compound	system	method	remark	result
diamond(111), with one H on each top C atom	band of the antisymmetric C-H stretch of CH3 bonded to N (the higher in wavenumber of 2 such; 3 modes per cell) at the reacting site after the step C-H* + Hf(NMe2)4 → C-Hf(NMe2)3* + HNMe2, 0.9 nm² cell	r2SCAN+rVV10	the product may have lower forms	intensity-weighted centroid of the harmonic frequencies 3057 1/cm; ν_anh (Morse estimate) 2928 1/cm; harmonic wavenumber with deuterium substituted for hydrogen 2261 1/cm
substitutional defect Zr_Se in an unsupported 2H-WSe2 sheet one monolayer thick	-	HSE06 hybrid DFT	a lower bound, as the guest's own compounds aren't counted; not checked against measurements	zero-charge defect formation energy, tungsten-rich growth conditions, bulk hcp Zr as reference phase 1.55 eV; zero-charge defect formation energy, selenium-rich growth conditions, bulk hcp Zr as reference phase 2.52 eV
inward diffusion of S at the Si-terminated TaSi2(10-12) surface	1.0 S atoms/nm², from its most stable site up to 2.15 Å deep to that 2.15 to 4.3 Å deep	rev-vdW-DF2	not checked against measurements; a host atom moved far off its site; metastable, as a structure with a displaced host atom lies over 1 eV lower; the saddle leads to a state with a displaced host atom; not the effective barrier, as the route passes a lower minimum that would trap the atom	transition-state energy relative to the initial state, excluding zero-point energy 1.15 eV
non-crystalline SrTiO3	reaction Ti-O + HF → Ti-F + H-O of one molecule with one Ti-O bond, lowest found in a search over such bonds	PBE0-D3(BJ) on r2SCAN+rVV10 geometries	the same calculation in r2SCAN+rVV10 missed its lab check on reaction energies; a learned potential made the glass; the search is unsure in glasses with a metal; the attacked bond doesn't fully break	product-state energy with the free molecule plus empty glass as the zero of energy (negative = more stable) -2.16 eV
clean Ni(111)	ordered monolayer of the phosphonic acid C11H25O3P (R-PO(OH)2 → RPO3H* + ½ H2, R = undecyl), 3.21 molecules per nm², 1 per cell	rev-vdW-DF2	-	n(gauche) for the tail bonds 0 per cell; mean number of adsorbate–substrate bonds 2 per molecule; mean d(O_mol–Ni_surf) 1.96 Å
amorphous In-Ga-O with In:Ga = 1:2	Ga atom (bonded to 4 O; 3.14 Å from the defect) at an O vacancy with one H 4.3 Å away (charge +1; as H on metal; the missing O was bonded to 1 In and 2 Ga; the metals nearest to the vacant site are Ga at 1.9 Å, In at 2.0 Å, Ga at 2.3 Å, In at 2.9 Å and Ga at 3.5 Å)	r2SCAN meta-GGA	such values missed their lab check; a learned potential made the glass; the sign means little, as η is near 1	gallium-71 quadrupolar coupling C_Q -13.2 MHz; quadrupolar asymmetry parameter η_Q 0.95
amorphous In-Ga-O with In:Ga = 1:1	Ga atom (bonded to 4 O; 2.82 Å from the defect) at an O vacancy holding one H (charge +1; as H on metal; the missing O was bonded to 1 In and 2 Ga; nearest metals Ga at 1.9 Å, In at 2.3 Å, Ga at 2.8 Å, In at 3.5 Å and In at 3.6 Å)	HSE06 on r2SCAN geometries	such values missed their lab check; a learned potential made the glass	gallium-71 quadrupolar coupling C_Q 23.8 MHz
non-crystalline ZrSiO4	one H2 molecule, at one cell's lowest site, centred 2.52 Å from the nearest atom of the undisturbed glass, closest contact H to O 2.34 Å	rev-vdW-DF2 on r2SCAN+rVV10 geometries	not checked against measurements; a learned potential made the glass	solution energy (relative to the free gas, negative if bound) 0.00 eV